Computed values

r²SCAN gives Gd2PdPt3Ge4 (P-4m2, No. 115) a shear elastic modulus of 33 GPa and an elastic modulus of 92 GPa.
r2SCAN+U gives Mg2Mn5O12 (P2/m) a V/N of 11 Å3/atom.
r²SCAN gives RbZnP3O9 (R32, No. 155) a V/N of 16 Å3/atom.
r2SCAN0 gives Rb2LiCoF6 (R-3m, No. 166) a r²SCAN0 energy gap Eg of 5.35 eV.
rev-vdW-DF2 predicts that (NS2F4)(BrF2) (P1, No. 1) has a formation energy of -1.0 eV atom⁻¹.
PBEsol predicts that YHf2SbO8 (P1, No. 1) has a volumetric mass density of 7.99 g/cm^3.
PBE gives Eu4H2O3 (P-3m1) a magnetic moment per atom of 3.1 Bohr magnetons per atom.
r²SCAN gives Ti5Hg2C3 (R-3m, No. 166) a volumetric mass density of 8.14 g/cm^3, an energy above the convex hull of competing phases of -19 meV/atom, an E_coh per atom of 5.48 eV atom⁻¹ and an electronic density of states at the Fermi level N(EF) of 0.37 per eV per atom.